Simulation summary

r2SCAN run on orthorhombic MgAg₅Al₂ (space group Immm) finished: root mean square Fermi velocity = 9.53 10⁵ m/s, plasma frequency for light polarized along a = 7.19 eV, plasma frequency along the b axis = 6.31 eV, plasma frequency for light polarized along c = 5.90 eV
HSE06 run on Tl2PtCl6 (space group Fm-3m) finished: theoretical energy gap = 2.6 eV
HSE06 run on tetragonal AgHg₂AlSe₄ (space group I-42m) finished: cell volume per atom = 27 Å³ per atom
r2SCAN+U+rVV10, with HSE06's ε∞ run on Sr2Fe2O5 (space group Ima2) finished: highest piezoelectric coupling k² for thickness-longitudinal vibration = 0.8 %, maximum longitudinal piezoelectric voltage coefficient = 25.5 mV m/N, (e31,f²/ε)_max = 3.8 GPa, max. thickness-shear k² = 2.5 %